formula, symmetry, case, functional, remark, result
InPt2ScSr, I-4m2, "Hg_In, 1 of 5 replaced", DFT-HSE06, -, mean density of states in a window of roughly ±0.4 eV centred on EF 0.486 states/eV per atom
Al6CoCu2Ni3, Amm2, "Si_Al (next to 6 Al, 2 Cu and 6 Ni), 1 of 12 replaced", DFT (LDA), -, mean density of states in a window of roughly ±0.4 eV centred on EF 0.375 states/eV per atom
HfN4Ti2Zr, P4/mmm, "Ge_Ti, 1 of 8 replaced", HSE12s, -, mean density of states in a window of roughly ±0.4 eV centred on EF 0.318 states/eV per atom
CuCo3Al2, P4/mmm, -, DFT (LDA), -, mean density of states in a window of roughly ±0.4 eV centred on EF 1.002 states/eV per atom; electron spin polarization in an energy window around EF -21.06 %; maximum spin magnetic moment on a single atom 0.361 Bohr magnetons
D019 Co3Mo, -, "Re_Mo, 25% Re-doped", DFT-r2SCAN, -, mean density of states in a window of roughly ±0.4 eV centred on EF 0.759 states/eV per atom; electron spin polarization in an energy window around EF 7.06 %; total spin moment per cell 7.954 Bohr magnetons; maximum spin magnetic moment on a single atom 0.888 Bohr magnetons
NbTa2, I4/mmm, "neutral v_Nb, cell size N_atoms = 27", DFT-PBEsol, -, mean density of states in a window of roughly ±0.4 eV centred on EF 1.280 states/eV per atom
Y2FeC2, C2/m, -, DFT-r2SCAN, doubtful, mean density of states in a window of roughly ±0.4 eV centred on EF 0.476 states/eV per atom; electron spin polarization in an energy window around EF -22.85 %
SrAuSi, P3m1, "neutral Au vacancy, 54-atom cell", DFT-PBEsol, -, mean density of states in a window of roughly ±0.4 eV centred on EF 0.570 states/eV per atom
SrHf2N3, C2/m, "F substituting for N (4-fold site), 1 in 15", DFT-HSE06, -, mean density of states in a window of roughly ±0.4 eV centred on EF 0.208 states/eV per atom
As7Re3, Im-3m, "Sn_As (next to 1 As and 3 Re), 1 of 28 replaced", DFT-PBEsol, -, mean density of states in a window of roughly ±0.4 eV centred on EF 0.415 states/eV per atom
Ge2SbSe3, P-1, "neutral Se vacancy (next to 3 Ge), 36-atom cell", DFT-HSE06, -, mean density of states in a window of roughly ±0.4 eV centred on EF 0.160 states/eV per atom
famatinite-type AsCu3Se4, -, "Ag_Cu (site 2 of 2), 1 of 12 replaced", DFT-r2SCAN, -, mean density of states in a window of roughly ±0.4 eV centred on EF 0.349 states/eV per atom